Computed values

Task: estimate the PBE0 result for substitutional Ba on the Hf site complexed with substitutional W on the Hf site in monoclinic hafnium(IV) oxide (remark: some electrons of Ba_Hf–W_Hf(-3) may be the host's own).
Answer: binding energy (energy cost of separating the pair) for Ba_Hf (q = -2) + W_Hf (q = -1) -> (Ba_Hf–W_Hf) (q = -3) -0.38 eV